r2SCAN gives Ni3AuN(0001) surface [P63/mmc] (treated as non-magnetic) a surface formation energy of 1.45 J m-2.
r2SCAN predicts that RuAsP(100) surface [P21/c] has a surface formation energy of 1.43 J m-2.
r2SCAN+rVV10 predicts that Zn6As3Br2Cl(013) surface [I212121] has a surface formation energy of 0.43 J m-2.
r2SCAN gives the (101) surface of W2Tc3 [P42/mnm] a surface formation energy of 3.24 J m-2.
r2SCAN predicts that LaBO3(010) surface [C2/c] has a surface formation energy of 0.71 J m-2.
r2SCAN+rVV10 gives V3Ru8Al3Sn2(110) surface [Pm-3m] a surface formation energy of 2.60 J m-2.
r2SCAN predicts that ScTiO3(102) surface [Pnma] has a surface formation energy of 1.60 J m-2.
r2SCAN predicts that Cu3Se2(112) surface [Imma] has a surface formation energy of 0.43 J m-2.
r2SCAN gives Mo2N(10-11) surface [P63/mmc] a surface formation energy of 2.76 J m-2.
r2SCAN+U predicts that the (210) surface of MgNiIr5CdB2 [Cmmm] (no spin) (remark: perhaps lowered by a distortion) has a surface formation energy of 1.99 J m-2.
r2SCAN predicts that double perovskite Ca3TeO6(11-3) surface has a surface formation energy of 1.34 J m-2.
r2SCAN gives the (110) surface of NbGe [P213] a surface formation energy of 1.67 J m-2.
r2SCAN+rVV10 gives AgCdGaTe3(112) surface [Cm] a surface formation energy of 0.39 J m-2.
r2SCAN predicts that LaPd3Si(001) surface [P4mm] has a surface formation energy of 1.20 J m-2.
r2SCAN+rVV10 gives CsZn4Al5Te12(100) surface [P1] a surface formation energy of 0.49 J m-2.
r2SCAN predicts that rock salt PbTe(210) surface [Fm-3m] has a surface formation energy of 0.29 J m-2.